Sc2SeTe [P6_3/mmc, No. 194] was studied in MACE-MPA-0 (machine-learned potential), where its shear modulus (Hill average) equals 33.25 GPa, its Young's modulus (Hill average) equals 85.60 GPa, its elastic constant C11 equals 96.21 GPa, its elastic constant C12 equals 35.32 GPa, its elastic constant C13 equals 62.50 GPa and its elastic constant C33 equals 103.6 GPa.

Ga2In2AlN5 [R-3m, No. 166] was studied in MACE-MPA-0 (machine-learned potential), where its shear modulus (Hill average) equals 88.81 GPa, its Young's modulus (Hill average) equals 231.4 GPa, its elastic constant C11 equals 342.7 GPa, its elastic constant C12 equals 149.7 GPa, its elastic constant C13 equals 95.88 GPa and its elastic constant C33 equals 393.9 GPa.

B5Al2P4As3 [R3m, No. 160] was studied in PET-OMAD-S (machine-learned potential), where its shear modulus (Hill average) equals 70.15 GPa, its Young's modulus (Hill average) equals 174.6 GPa, its elastic constant C11 equals 197.6 GPa, its elastic constant C12 equals 52.74 GPa, its elastic constant C13 equals 65.14 GPa and its elastic constant C33 equals 278.6 GPa.

Within PET-MAD-S 1.6 (machine-learned potential), Pb2MgSnTe4 [R3m, No. 160] is found to have a shear modulus (Hill average) of 20.38 GPa, a Young's modulus (Hill average) of 52.25 GPa, an elastic constant C11 of 62.53 GPa, an elastic constant C12 of 26.01 GPa, an elastic constant C13 of 30.17 GPa and an elastic constant C33 of 61.21 GPa.

NaLaAuAs [F-43m] was studied in PET-OMat-S (machine-learned potential), where its shear modulus (Hill average) equals 22.39 GPa, its Young's modulus (Hill average) equals 58.86 GPa, its elastic constant C11 equals 98.25 GPa, its elastic constant C12 equals 30.20 GPa, its elastic constant C44 equals 16.82 GPa and its Poisson's ratio (Hill average) equals 0.315.

Na4HgSb2 [R-3m, No. 166] was studied in PET-OMAD-S+D3(BJ) (machine-learned potential), where its shear modulus (Hill average) equals 8.80 GPa, its Young's modulus (Hill average) equals 22.93 GPa, its elastic constant C11 equals 36.76 GPa, its elastic constant C12 equals 10.10 GPa, its elastic constant C13 equals 8.50 GPa and its elastic constant C33 equals 47.34 GPa.

Within Stillinger-Weber (force field), HgZn7Te8 [P3m1] is found to have a shear modulus (Hill average) of 19.09 GPa, a Young's modulus (Hill average) of 50.80 GPa, an elastic constant C11 of 77.97 GPa, an elastic constant C12 of 38.13 GPa, an elastic constant C13 of 34.95 GPa and an elastic constant C33 of 78.11 GPa.

Within PET-OMAD-S (machine-learned potential), V3PtN [Pm-3m, No. 221] is found to have a shear modulus (Hill average) of 87.96 GPa, a Young's modulus (Hill average) of 236.0 GPa, an elastic constant C11 of 428.1 GPa, an elastic constant C12 of 158.6 GPa, an elastic constant C44 of 65.69 GPa and a Poisson's ratio (Hill average) of 0.342.

CaSiGeO5 [C2/c, No. 15] was studied in DFT (PBEsol), where its shear modulus (Hill average) equals 60.48 GPa, its Young's modulus (Hill average) equals 159.3 GPa, its highest zone-centre vibration of the computed cell equals 956.7 cm⁻¹, its energy of mixing from CaGe2O5 and CaSi2O5 in the C2/c structure equals -29.33 meV/atom, its Poisson's ratio (Hill average) equals 0.317 and its longitudinal speed of sound in a polycrystal equals 7.311 km/s.

Mg2CoZnCu2 [C2/m, No. 12] was studied in PET-OMat-S (machine-learned potential), where its shear modulus (Hill average) equals 46.06 GPa, its Young's modulus (Hill average) equals 118.3 GPa, its highest zone-centre vibration of the computed cell equals 312.3 cm⁻¹, its energy of mixing from Mg2CoZn3 and Mg2CoCu3 in the R-3m structure equals -18.80 meV/atom, its Poisson's ratio (Hill average) equals 0.284 and its longitudinal speed of sound in a polycrystal equals 5.152 km/s.

Within r2SCAN meta-GGA, Ba2Ge [Fm-3m, No. 225] is found to have a shear modulus (Hill average) of 11.41 GPa, a Young's modulus (Hill average) of 29.23 GPa, an elastic constant C11 of 49.91 GPa, an elastic constant C12 of 8.37 GPa and an elastic constant C44 of 7.47 GPa.

Rb2LiIrO6 [Fm-3m] was studied in SevenNet-0 (machine-learned potential), where its shear modulus (Hill average) equals 13.54 GPa, its Young's modulus (Hill average) equals 37.53 GPa, its elastic constant C11 equals 57.50 GPa, its elastic constant C12 equals 53.13 GPa, its elastic constant C44 equals 35.36 GPa and its Poisson's ratio (Hill average) equals 0.385.

KLiMg2Bi2 [P4mm, No. 99] was studied in PET-OMat-S (machine-learned potential), where its shear modulus (Hill average) equals 6.89 GPa, its Young's modulus (Hill average) equals 18.00 GPa, its elastic constant C11 equals 42.57 GPa, its elastic constant C12 equals -0.07 GPa, its elastic constant C13 equals 5.55 GPa and its elastic constant C33 equals 32.07 GPa.

Within rVV10, Sc2SeTe2 [R-3m, No. 166] is found to have a shear modulus (Hill average) of 20.85 GPa, a Young's modulus (Hill average) of 51.85 GPa, an elastic constant C11 of 80.13 GPa, an elastic constant C12 of 20.91 GPa and an elastic constant C13 of 15.05 GPa.

CaLaCu [Cmcm] was studied in SevenNet-l3i5 (machine-learned potential), where its shear modulus (Hill average) equals 9.32 GPa, its Young's modulus (Hill average) equals 25.46 GPa, its Poisson's ratio (Hill average) equals 0.366, its longitudinal speed of sound in a polycrystal equals 3.162 km/s, its transverse speed of sound in a polycrystal equals 1.452 km/s and its elastic Debye temperature equals 156.1 K.

L12 VNi3 [Pm-3m, No. 221] was studied in SevenNet-l3i5 (machine-learned potential), where its shear modulus (Hill average) equals 62.61 GPa, its Young's modulus (Hill average) equals 171.5 GPa, its elastic constant C11 equals 287.2 GPa, its elastic constant C12 equals 184.8 GPa, its elastic constant C44 equals 71.62 GPa and its Poisson's ratio (Hill average) equals 0.369.

Within HSE06 hybrid DFT, Fr2WOCl5 [I4mm, No. 107] is found to have a shear modulus (Hill average) of 4.41 GPa, a Young's modulus (Hill average) of 11.38 GPa, an elastic constant C11 of 13.11 GPa, an elastic constant C12 of 5.62 GPa, an elastic constant C13 of 7.03 GPa and an elastic constant C33 of 15.87 GPa.

Within MACE-MPA-0 (machine-learned potential), Ta2VNi [P4/mmm, No. 123] is found to have a shear modulus (Hill average) of 50.33 GPa, a Young's modulus (Hill average) of 138.4 GPa, an elastic constant C11 of 254.3 GPa, an elastic constant C12 of 154.8 GPa, an elastic constant C13 of 148.7 GPa and an elastic constant C33 of 242.4 GPa.

Within PET-MAD-S 1.6 (machine-learned potential), RbPtH2 [Cmcm, No. 63] is found to have a shear modulus (Hill average) of 12.82 GPa, a Young's modulus (Hill average) of 32.35 GPa, a Poisson's ratio (Hill average) of 0.262, a longitudinal speed of sound in a polycrystal of 2.635 km/s, a transverse speed of sound in a polycrystal of 1.497 km/s and an elastic Debye temperature of 181.0 K.

AgAlSnS4 [I-4, No. 82] was studied in MACE-MPA-0 (machine-learned potential), where its shear modulus (Hill average) equals 14.74 GPa, its Young's modulus (Hill average) equals 38.08 GPa, its elastic constant C11 equals 41.62 GPa, its elastic constant C12 equals 19.77 GPa, its elastic constant C13 equals 27.88 GPa and its elastic constant C33 equals 42.43 GPa.

ZrTiHf2O8 [Immm, No. 71] was studied in r2SCAN meta-GGA, where its shear modulus (Hill average) equals 107.5 GPa, its Young's modulus (Hill average) equals 278.7 GPa, its Poisson's ratio (Hill average) equals 0.296, its longitudinal speed of sound in a polycrystal equals 7.183 km/s and its transverse speed of sound in a polycrystal equals 3.870 km/s.

CaMg2VO4 [Cmmm, No. 65] was studied in PET-OMat-S (machine-learned potential) (remark: not the ground state), where its shear modulus (Hill average) equals 96.55 GPa, its Young's modulus (Hill average) equals 233.4 GPa, its highest zone-centre vibration of the computed cell equals 561.9 cm⁻¹, its energy of mixing from Mg3VO4 and Ca3VO4 in the Cmmm structure equals 64.74 meV/atom, its Poisson's ratio (Hill average) equals 0.209 and its longitudinal speed of sound in a polycrystal equals 8.317 km/s.

Ta3W5 [Cmmm, No. 65] was studied in EAM (force field), where its shear modulus (Hill average) equals 116.8 GPa, its Young's modulus (Hill average) equals 304.7 GPa, its Poisson's ratio (Hill average) equals 0.305, its longitudinal speed of sound in a polycrystal equals 4.758 km/s, its transverse speed of sound in a polycrystal equals 2.522 km/s and its elastic Debye temperature equals 329.4 K.

Al2STeSe [Cc, No. 9] was studied in MACE-MPA-0 (machine-learned potential), where its shear modulus (Hill average) equals 19.42 GPa, its Young's modulus (Hill average) equals 47.85 GPa, its highest zone-centre vibration of the computed cell equals 450.6 cm⁻¹, its energy of mixing from Al2SSe2 and Al2STe2 in the Imm2 structure equals 5.999 meV/atom, its Poisson's ratio (Hill average) equals 0.232 and its longitudinal speed of sound in a polycrystal equals 3.960 km/s.